DFT results

Within r²SCAN+U+rVV10, Cu2VO3(PO4) [Cm] is found to have a ΔE_f of -1.8 eV per atom.
Sr2ZnGe2O7 [P-421m] was studied in r²SCAN, where its ΔE_f equals -2.4 eV per atom.
Within r²SCAN, Sc10C3Sb4 [I4/mmm] is found to have a ΔE_f of -0.9 eV per atom.
Within r²SCANh, NbO(AsO4) [P4/n] is found to have a ΔE_f of -2.1 eV per atom.
Ta2NbC3 [Immm] was studied in r²SCAN, where its ΔE_f equals -0.7 eV per atom.
LiMn3O(PO4)3 [P2_1/m] was studied in r²SCAN+U, where its ΔE_f equals -2.3 eV per atom.
hollandite-type KCr4O8 was studied in r²SCAN, where its ΔE_f equals -2.3 eV per atom.
K4UO5 [I4/m] was studied in HSE, where its ΔE_f equals -2.3 eV per atom.